Calculated properties

Within HSEsol, Sc on Hf's site next to interstitial H in monoclinic HfO2 (space group P21/c) (in its lowest form at each charge) (remark: the pair may not be bound; not checked against measurements) is found to have an Ω_rel for q = -2 with E_F at the valence-band maximum of 8.0 Å3, a defect relaxation volume in charge state -2 at E_F = E_CBM of 4.4 Å3, a dΔE_f/dε for (001) in-plane biaxial strain (positive in tension), q = -2, ε_F = 0 at the VBM of -108 meV/% and a slope of defect formation energy vs. tensile strain, uniaxial stress along [100], charge -2, Fermi level at the valence band edge of -158 meV/%.
Within RPBE, H diffusion along the (10-12)[1-210] symmetric tilt grain boundary in hcp Ru (remark: the same calculation in r2SCAN missed its lab check) is found to have a relative stability of substitutional H (energy above the lowest-energy H state there) of 1.18 eV and a ΔE(H_i) relative to the most stable H state there of 0.00 eV.
Within CCSD(T)//ωB97X-D3(BJ), the gas-phase dissociation SiMe3(NHtBu) → SiMe3 + NHtBu (remark: not checked against measurements) is found to have a bond strength (BDE, 0 K) of 4.41 eV.
The band of the O-H stretch of OH bonded to Hf and Si (one mode per cell) at the reacting site after the step O-HfCl2(OH)* + H2O → O-HfCl(OH)2* + HCl (earlier: HfCl4 binds at O-H and loses Cl as HCl, then H2O replaces the grafted group's Cl with OH, releasing HCl) on hydroxylated (101) face of α-cristobalite SiO2 with 4.9 OH nm⁻² present as single silanols (computational cell 1.6 nm² in area) was studied in r2SCAN+rVV10 (remark: the product may have lower forms), where its avg. bond length (stretching bonds) equals 0.968 Å and its Cartesian IFC between the bonded atoms in the bond direction equals 46.7 eV/Å².
the elementary step SiBrN(CH3)2* → N(CH3)2* + SiBr* over Mo/Si-terminated MoSi2(110) (tetragonal phase) was studied in r2SCAN+rVV10//rev-vdW-DF2 (remark: the same calculation in rev-vdW-DF2 missed its lab check), where its intrinsic activation energy of the surface step, from the adsorbed reactant equals 1.00 eV.
Within r²SCAN, substitutional vanadium on the Al site in alpha-AlF3 (space group R-3c) is found to have a nearest-neighbour V–F distance, charge state +1 of 1.83 Å, a displacement of V from the lattice site in charge state +1 of 0.01 Å, a nearest-neighbour V–F distance, charge state 0 of 1.93 Å, a displacement of V from the lattice site in charge state 0 of 0.00 Å, a nearest-neighbour V–F distance, charge state -1 of 2.03 Å and a displacement of V from the lattice site in charge state -1 of 0.00 Å.
Within r2SCAN+rVV10 on rescaled rev-vdW-DF2 geometries, the IrSi(011) slab with one Rh atom substituted at the Ir site 0.6 Å below its Si-terminated surface (b < a < c setting) (remark: the same calculation in rev-vdW-DF2 missed its lab check on pure metals) is found to have an E_sub (Rh replacing Ir, solid Rh and Ir as references) of -0.31 eV and a segregation energy relative to the equivalent site 3.5 Å below the surface (negative if this site is favored) of 0.01 eV.
Within r2SCAN+rVV10//rev-vdW-DF2, solid Cd(C6H10NS2)2(py) (C6H10NS2 has SMILES S=C([S-])N1CCCCC1) (4 formula units per primitive cell of the P21/c molecular crystal) (remark: the same calculation in rev-vdW-DF2 missed its lab check on differences between like compounds) is found to have a static sublimation energy without vibrational contributions of 208.4 kJ/mol and an estimated sublimation enthalpy ΔH_sub at 298 K (static ΔE_sub − 2RT) of 203.4 kJ/mol.
Lanthanum impurity atoms dissolved in Al1 Rh1 (space group Pm-3m) (Δμ_i ≤ 0 and vacancy E_f ≥ 0 as the only bounds on the rich limits, no limits from other compounds) was studied in optB86b-vdW on r2SCAN geometries (remark: the same calculation in r2SCAN missed its lab check; this route is in doubt), where its equilibrium activation energy Q for diffusion via Al vacancies in the Rh-rich limit, measured from its lowest-energy site equals 1.52 eV and its Al-rich equilibrium activation enthalpy of diffusion via V_Al, with its most stable site as the zero of energy equals 3.25 eV.
Ordered Hf-for-Ti substitution (1 per 8 Ti sites) in N1 Ti1 (space group Fm-3m) (neutral Ti7HfN8 cell of symmetry Fm-3m) was studied in RPBE, where its lattice constant a_avg expressed for the parent unit cell equals 4.319 Å.
Within RPBE//rev-vdW-DF2, Ta(CH3)3Cl2* on TaSi2(10-12) (Si-terminated) with 13.8 H per nm² pre-adsorbed (slab area 1.53 × 10⁻¹⁴ cm² per cell) (remark: the same calculation in rev-vdW-DF2 missed its lab check on clean surfaces) is found to have a chemisorption or physisorption energy (negative if bound) of 0.37 eV.
anatase-type TiO2 with Ti-site co-doping by 2 In and 1 W per 16 formula units (stress-free C2 structure, lowest-energy arrangement identified) was studied in r2SCAN+rVV10 (remark: not checked against measurements), where its length of the shortest cell axis equals 3.808 Å, its middle lattice parameter equals 3.808 Å, its lattice constant along the longest crystallographic axis equals 9.765 Å, its volume per f.u. equals 35.40 Å3 and its maximum atomic displacement from ideal positions equals 0.17 Å.
Cl on O's site in amorphous In-Zn oxide (In:Zn = 5:1) was studied in HSE06 (relaxed in HSE06) (remark: a learned potential made the glass; not checked against measurements; a lower hop is often missed; one hop doesn't show how mobile it is), where its standard deviation over sites of the lowest single-hop barrier for Cl migration, charge +1 equals 0.71 eV.
Substitutional Mg on the Al site (MgAl) in α-Al2O3 (space group R-3c) (charge +1, spin 1, about C1 symmetry, nucleus: Al with 6 O at 1.83 to 1.99 Å, 6.6 Å from the atom with the most spin) was studied in DD-PBE0 on HSE06 geometries, where its ²⁷Al quadrupolar coupling constant equals -2.53 MHz and its Voronoi atomic spin population ρ equals -0.009 electrons.
Within RPBE on r2SCAN geometries, interstitially incorporated Ge in amorphous Ni55W45 (starting positions at the largest voids, after relaxation, mean over sites) (remark: not checked against measurements; a learned potential made the glass; other atoms move most in some hops; some hops end in hardly any well) is found to have an insertion energy at the transition state of the easiest hop, with respect to bulk Ge of 1.50 eV.
Within r²SCAN, substitutional Au on the Sn site (AuSn) in rutile SnO2 (lowest-energy configuration for each charge state) (remark: not checked against measurements) is found to have a defect relaxation volume for q = 0 of 0.0 Å3.
One bromine atom captured by a single vacancy in Co (space group Fm-3m) (FM, Br coordinated by 12 Co) was studied in RPBE, where its d_min(Br-Co) equals 2.63 Å and its off-centre distance of bromine from the closest ideal cobalt site (vacated) equals 0.00 Å.
A pair made of substitutional N on the O site and substitutional F on the O site (NO–FO) in anatase TiO2 (charge +1, spin 1/2, about Cs symmetry, nucleus: N with 3 Ti at 2.00 to 2.05 Å, part of the defect and with the most spin) was studied in PBEsol on HSE06 geometries (remark: this charge is never the stable one), where its isotropic hyperfine parameter A_iso of ¹⁴N equals 14.5 MHz, its nitrogen-14 anisotropic hyperfine parameter (A∥ − a)/2 equals 31.8 MHz, its quadrupolar coupling constant C_Q for nitrogen-14 equals 5.38 MHz and its Voronoi atomic spin population ρ equals 0.745 electrons.
A Zn atom (neighbours O at 1.90, 1.95, 2.01 and 2.11 Å; nearest metal Zn at 3.18 Å; 3.47 Å from the defect) at interstitial H (charge +1; as a hydroxyl; nearest metals Ga at 2.5 Å, Zn at 2.5 Å, Zn at 2.8 Å, Ga at 3.0 Å and Zn at 3.3 Å) in amorphous oxide of Ga and Zn in the atomic ratio 1:2 was studied in HSE06 on r2SCAN geometries (remark: such values missed their lab check; a learned potential made the glass; includes a lasting rearrangement of the glass), where its zinc-67 quadrupolar coupling C_Q equals -22.4 MHz and its asymmetry parameter of the nuclear quadrupole interaction equals 0.65.
Within ωB97M-V/SMD//B3LYP-D4, the first transition state in the aqueous cleavage of the Ge-O bond of Ge(OH)3-OH by HF with H3O⁺ (3 further explicit waters, etchant at 1 mol/L, its parts already together, associative path; at this point: Ge-F forms and 2 H transfers) is found to have a Wiberg bond index of the Ge–O bond to the leaving group of 0.67, an IAO partial charge of the central Ge of 1.77 e, an IAO partial charge of the leaving oxygen atom of -0.81 e and a Wiberg index for the partially formed Ge-F bond of 0.16.
Within r²SCAN, BP (space group F-43m) (in shear on (111) along [11-2], other stresses relaxed) is found to have an elastic strain energy per atom at a shear strain of 1.4% of 1.1 meV per atom, an elastic strain energy per atom at a shear strain of 3.5% of 6.9 meV per atom, an elastic strain energy per atom at a shear strain of 7% of 26.9 meV per atom, an elastic strain energy per atom at a shear strain of 10.5% of 58.9 meV per atom, an elastic strain energy per atom at a shear strain of 14% of 101.2 meV per atom and an elastic strain energy per atom at a shear strain of 17.5% of 151.7 meV per atom.
The etch step (*Si)GeCl3 + Cl(g) → *Si• + GeCl4(g) (Cl• breaking the last Ge-Si back bond, from the Ge side; once the site has reacted with 2 Cl2) on Si0.5Ge0.5(100)-(2×1), with one Cl on each dimer atom (Ge site with initial d(Ge–Cl) = 2.17, 2.17, 2.17 Å and d(Ge–Si) = 2.52 Å, 1.22 nm² supercell) was studied in transition-state theory on RPBE//r2SCAN+rVV10 (remark: r2SCAN+rVV10 missed its lab check on barriers; includes the strain of a crowded layer; one random arrangement of the alloy; semilocal DFT tends to lower or remove radicals' barriers; without the halogen atom's spin-orbit coupling), where its log10 of the reaction rate per free site (s⁻¹) from the gas at 1 Torr and 25 °C equals -0.9, its log10 of the reaction rate per free site (s⁻¹) from the gas at 1 Torr and 250 °C equals 1.3 and its log10 of the reaction rate per free site (s⁻¹) from the gas at 1 Torr and 600 °C equals 2.5.
an individual Hf atom on the (0001) surface of Zn was studied in GGA-PBEsol (remark: the same calculation in r2SCAN+rVV10 missed its lab check on barriers), where its adatom migration barrier for hopping in the most favourable direction equals 0.821 eV.
Within r2SCAN ΔSCF, a metal with a share of the trapped electrons at an O vacancy (charge 0) in amorphous 2:1:2 indium-gallium-zinc oxide (remark: not checked against measurements; a learned potential made the glass; some sites may ionize in a larger cell) is found to have a mean In 3d core-level binding-energy shift over 20 In sites (relative to the In mean in the defect-free film) of -0.34 eV, a lowest In 3d chemical shift from the mean indium binding energy in the defect-free film (20 sites where the atom is indium) of -0.90 eV, an In 3d core-level binding energy shift relative to the In average in the defect-free film (maximum over 20 sites where the atom is In) of 0.02 eV, a 1σ spread of the In 3d core-level binding-energy shift over 20 sites where that atom is In of 0.27 eV, an In 3d core-level shift (CLS) averaged over the 3 sites with 3 O as bonded neighbours and referenced to the mean In binding energy in the defect-free film of -0.41 eV and an In 3d core-level shift (CLS) averaged over the 12 sites with 4 O as bonded neighbours and referenced to the mean In binding energy in the defect-free film of -0.32 eV.
Within r²SCAN, a free-standing 2.2 nm thick (100) film of TaN (space group Fm-3m) (10 atomic layers, 300 K, current along [011], by projection on atomic spheres) is found to have a relative contribution of atomic layer 1 from the top (tantalum and nitrogen) to the ballistic conductance of 10.9 %, a relative contribution of atomic layer 2 from the top (tantalum and nitrogen) to the ballistic conductance of 11.3 %, a relative contribution of atomic layer 3 from the top (tantalum and nitrogen) to the ballistic conductance of 9.5 %, a relative contribution of atomic layer 4 from the top (tantalum and nitrogen) to the ballistic conductance of 8.7 %, a relative contribution of atomic layer 5 from the top (tantalum and nitrogen) to the ballistic conductance of 9.6 % and a relative contribution of atomic layer 6 from the top (tantalum and nitrogen) to the ballistic conductance of 9.6 %.
Ir growth on Ir(211) by thermal ALD with alternating pulses of Ir(acac)3 and O2 (doses: 10 Pa for 2 s then 100 Pa for 10 s, with 5 s purges, acac: acetylacetonate) was studied in a mean-field microkinetic model on optB88-vdW//rev-vdW-DF2 (worse than guessing on published processes) (remark: this model missed its lab check; every site acts as a step edge in the model; the model has no sink for the precursor's carbon, so any that stays limits growth; crowding rests on a rough rule), where its lower limit of the ALD temperature window (scanned from 50 to 400 °C) equals 225 °C.
Within ωB97X-D3(BJ), gaseous YCl2(NiPr2) (name: dichloro(diisopropylamido)yttrium) is found to have a zero-point vibrational energy of 5.359 eV.
Ta_3 cluster on the clean TaC(100) surface (lowest-energy isomer identified, without surface reaction) was studied in r2SCAN+rVV10 (remark: this method missed its lab check; the intact adatom is only metastable; rests on an intact structure that is metastable against reacting with the surface), where its −E_form per atom of the adsorbed cluster, relative to isolated adatoms (positive = stable) equals 1.18 eV and its detachment energy of one atom to an isolated adatom equals 1.66 eV.
Within DD-PBE0, an O vacancy holding one H in amorphous In-Ti oxide (In:Ti = 5:1) (mean over sites, Fermi level at the conduction band minimum, against ½O2 and ½H2) (remark: a learned potential made the glass; not checked against measurements; single trapped electrons weren't searched, and may be lower in hybrids; some of its traps are shallow in r2SCAN, and may ionise in a larger cell; at some sites another trap is over 1 eV lower) is found to have a charged-state formation energy (q = -1) of 4.26 eV.
Within ωB97M-V//ωB97X-D3(BJ), gaseous MnCp(CO)(NCMe) (name: (acetonitrile)(carbonyl)(cyclopentadienyl)manganese) (remark: a ground state's spin is unsure; spin-contaminated) is found to have a weight of Mn-centered 3d orbitals in the rearranged anion's excess-electron orbital of 42 %, a weight of C-centered 2p orbitals in the rearranged anion's excess-electron orbital of 36 %, a weight of O-centered 2p orbitals in the rearranged anion's excess-electron orbital of 17 % and a r_rms of the excess-electron orbital (rearranged anion) of 1.6 Å.
Within LAK on r2SCAN+rVV10 geometries, hexagonal 2H-WSe2 (P63/mmc) with Se sites 1% occupied by Cl (3.2×10²⁰ dopants/cm³) (layered bulk, periodic dopants (q = 0), undoped r2SCAN+rVV10 cell, w/o SOC) (remark: not checked against measurements) is found to have a doping-induced valence band edge shift (aligned at the host cores) of -0.015 eV, a retained spectral weight at the valence band maximum (VBM) of 99 %, a Cl contribution to the valence band maximum of 0.1 %, a CBM shift upon doping, with host-core alignment of -0.043 eV, a spectral weight retained by the conduction band edge of 93 % and a Cl-projected weight of the conduction-band edge of 1.4 %.
Within r²SCAN, a pair made of substitutional Sr on the Zr site and substitutional N on the O site (SrZr–NO) in monoclinic ZrO2 (charge -1, at a 3-fold site of O, C1 symmetry, atom: the defect's N, with 1 O, 3 Zr and 1 Sr as neighbours) is found to have an Einstein wavenumber ν̃_E in the stiffest direction with the remaining atoms held fixed of 738 cm-1, an Einstein wavenumber along the intermediate principal axis (all other atoms fixed) of 562 cm-1 and a lowest vibrational wavenumber from the single-atom partial Hessian (all other atoms frozen) of 334 cm-1.